First-principles data

Q: What does PBEsol ΔSCF on HSE06 geometries give for an O atom (bonded to 3 Al at 1.82 to 2.15 Å; 4.8 Å from the defect's centre; 6.5 Å into the amorphous Al2O3 from the interface) at an O vacancy (charge 0; 3.8 Å into the amorphous Al2O3 from the interface) in a stack of Al₂O₃-covered Si(001) (remark: atoms' shifts narrowly missed their lab check; one small model of the interface; includes a wider rearrangement of the stack)?
A: The final-state shift ΔE_FS(O 1s) vs. the mean line inside a-Al₂O₃ without the defect is -0.38 eV.